Simulation summary

According to MACE-MPA-0 (machine-learned potential), Cu2Au2In5Sn3 in Fmm2, #42 has a formation energy of -0.10 eV per atom.
At the PBEsol level, the (110) surface of TiV5 in C2/m (14.5 Å film) shows a surface energy of 2.67 J/m².